DFT results

r2SCAN predicts that YGe (I41/amd, No. 141) has a formation energy per atom of -0.97 eV atom⁻¹. LDA predicts that the (100) surface of Ni3Al2 (Fdd2) (8.4 Å film) (remark: doubtful: it includes the strain energy of another functional's geometry) has a specific surface energy of 2.24 J/m2. BEEF-vdW gives substitutional gold on the platinum site (AuPt) in fluorite-type Sn2Pt (1 in 8) an average DOS within approximately ±0.4 eV of the Fermi level of 0.428 states/eV per atom. PET-MAD-S 1.6 (machine-learned potential) predicts that the (0001) surface of Au2Cu3 (R-3m) (10.7 Å film) has a specific surface energy of 1.27 J/m2. Experiment gives Cu0.6Au0.4 (alloy) a mean surface energy of 0.93 J/m² (1123 K). r2SCAN gives substitutional aluminum on the gallium site (AlGa) in Ga2Pd3Ba (P6/mmm, No. 191) (1 in 12) an average DOS within approximately ±0.4 eV of the Fermi level of 0.309 states/eV per atom. PBEsol predicts that a neutral Nb vacancy in Nb2RhCo (P4/mmm) (32-atom cell, from the pure elements) (remark: doubtful) has a defect formation enthalpy ΔH_f of 2.03 eV. LDA gives TaNb2Si2 (P4/mbm) (remark: doubtful: it includes the strain energy of another functional's geometry) a formation energy per atom of -0.67 eV atom⁻¹. HISS gives the (001) surface of YGaF6 (Fm-3m) (12.2 Å film) an ionization energy of 11.04 eV. PET-OMat-S (machine-learned potential) predicts that a neutral phosphorus-on-gallium antisite defect (PGa) in Al3GaP2As2 (Amm2, No. 38) (32-atom cell, from the pure elements) has a defect formation enthalpy ΔH_f of 2.28 eV. HSE06 predicts that Ag substituting for Cu in NbCo2Cu (Fm-3m) (1 in 8) has an average DOS within approximately ±0.4 eV of the Fermi level of 0.241 states/eV per atom. BEEF-vdW gives ZnTi4 (Fmmm, No. 69) an average DOS within approximately ±0.4 eV of the Fermi level of 1.283 states/eV per atom. MS-PBEl predicts that substitutional arsenic on the tellurium site (AsTe) in stannite ZnCu2SiTe4 (I-42m, No. 121) (1 in 16) (remark: doubtful: it includes the strain energy of another functional's geometry) has a substitutional energy of 0.49 eV. r²SCAN+D3(BJ) gives a sheet of Ti2Hf3Se10 (C2/m, No. 12) (1 layer) an energy of cleavage of 0.37 J/m2. PBEsol predicts that Sn4CuCo2 (R-3m, No. 166) has an average DOS within approximately ±0.2 eV of the Fermi level of 0.542 states/eV per atom. GAM gives a neutral C interstitial in Sr2Au4ZnGe3 (P-4m2) (30-atom cell) an average DOS within approximately ±0.4 eV of the Fermi level of 0.398 states/eV per atom. r²SCAN+rVV10 gives P substituting for Se (site 1 of 4) in GeSb4Se7 (P-3m1) (1 in 21) an a of 4.000 Å, a unit cell dimension c of 22.33 Å, a doped-site bond distance d_avg, averaged over the 6 nearest neighbours of 2.840 Å and a ΔV_atom/V_atom of -1.898 %. PBEsol gives a neutral hafnium vacancy (VHf) (site 3 of 3) in TaZr2Hf3N6 (P3m1, No. 156) (48-atom cell) an average DOS within approximately ±0.4 eV of the Fermi level of 0.248 states/eV per atom. PBEsol predicts that Hg substituting for Al in Ga3AlPAs3 (Pmm2) (1 in 4) (remark: doubtful) has a substitutional energy of 1.70 eV. PBEsol gives the (10-11) surface plane of SnPd6La2 (P-3m1, No. 164) (15.4 Å film) an average DOS within approximately ±0.2 eV of the Fermi level of 0.532 states/eV per atom. r2SCAN predicts that substitutional oxygen on the fluorine site (OF) (site 2 of 6) in a sheet of Bi2ZnF12 (8.33% O) has a total spin magnetic moment of the cell of 1 Bohr magnetons. r2SCAN predicts that substitutional vanadium on the tantalum site (next to 8 Mo and 6 Ta) in Mo5Ta3 (I4mm, No. 107) (1 in 12) has a substitutional energy of 0.26 eV. PBEsol gives the (110) surface of EuCrO4 (I41/amd) (5.2 Å film) a specific surface energy of 0.56 J/m2. PBEsol predicts that substitutional niobium on the molybdenum site (NbMo) (8-fold site) in Mo4Ta (I4/mmm, No. 139) (1 in 20) has a substitutional energy of -0.29 eV. SevenNet-l3i5 (machine-learned potential) gives a neutral magnesium-on-copper antisite defect (MgCu) in Cu2Mg2Ca (C2/m, No. 12) (45-atom cell, from the pure elements) a defect formation enthalpy ΔH_f of 0.67 eV.